formula, space group, system, lab value, method, remark, result
W2IrRh, Pmm2, -, -, HSE06 hybrid DFT, -, density of states within about 0.2 eV of the Fermi energy 0.524 states/eV per atom; average band velocity magnitude at E_F 6.275 10⁵ m/s; isotropic shear modulus μ (Hill approximation) 175.7 GPa; Hill Young's modulus E_H 451.7 GPa; ν (Hill average) 0.286; polycrystalline longitudinal sound velocity 5.572 km s⁻¹
Nb4B2SnSe, P-6m2, on the lattice of Nb4B2SnS, -, MACE-MPA-0 (machine-learned potential), without LO-TO splitting, highest optical phonon frequency at Γ 471 cm-1
Sc3CoPd2Ag3Zn3, Imm2, -, -, PET-OMat-S (machine-learned potential), -, cell volume per atom 16.6 Å³ per atom
K2GeSnBi2, P3m1, -, -, DFT (PBEsol), -, cell volume per atom 35.6 Å³ per atom
bismite (bismuth oxide), -, at 5 GPa, Bi2O3 (P21/c) at ambient pressure: refractive index = 2.45 (at 589 nm), r2SCAN meta-GGA, -, lowest zone-center optical phonon frequency (negative if imaginary) 42.89 cm-1; one-third of the trace of the high-frequency dielectric tensor 6.314; orientationally averaged refractive index in the long-wavelength limit 2.513
monoclinic AlNbO4, C2/m, -, -, DFT-LDA, doubtful: it includes the strain energy of another functional's geometry, formation energy per atom -3.22 eV atom⁻¹
RbMoF6, R-3, -, -, DFT-LDA, -, density of states within about 0.2 eV of the Fermi energy 0.971 states/eV per atom; near-E_F spin polarization 99.83 %; maximum spin magnetic moment on a single atom 0.789 μB
TiMnSn2O8, Immm, -, -, DFT (PBEsol), -, incompressibility 212 GPa
ordered Zr2Ge0.5Si0.5, I422, -3% biaxial strain in the (100) plane, -, HISS, -, density of states within about 0.2 eV of the Fermi energy 0.332 states/eV per atom; strain energy per atom 33.83 meV atom⁻¹; avg. in-plane stress (+ = tension) -9.841 GPa
Cs2Na3LiSbAs, Pm, -, -, r2SCAN meta-GGA, -, calculated band gap 0.80 eV
MnInGaTe4, I-4, -, -, PET-OMat-S (machine-learned potential), not the ground state, C44 16.84 GPa; ν (Hill average) 0.270; polycrystalline longitudinal sound velocity 2.825 km s⁻¹; aggregate shear-wave velocity V_S 1.586 km s⁻¹; θ_D from elastic constants 162.2 K
Mg2CdZnO4, Amm2, -, -, DFT-LDA, -, cell volume per atom 12.5 Å³ per atom
La2AuGe, Fm-3m, -, -, SevenNet-l3i5 (machine-learned potential), -, cell volume per atom 27.0 Å³ per atom
BaNiSn2, R-3m, -, -, r2SCAN meta-GGA, -, lowest zone-center optical phonon frequency (negative if imaginary) 83.50 cm-1; ab-plane electron-phonon resistivity at 300 K 16.91 μΩ·cm; c-axis ρ_e-ph at 300 K 42.37 μΩ·cm; total EPC strength λ 0.281; electronic mean free path ℓ at 300 K 10.10 nm
PdPt2Sb2, R-3m, -, -, MS1, -, cell volume per atom 19.4 Å³ per atom
AuAsTe, Cm, -, -, HSE06+D3(BJ), -, cell volume per atom 22.7 Å³ per atom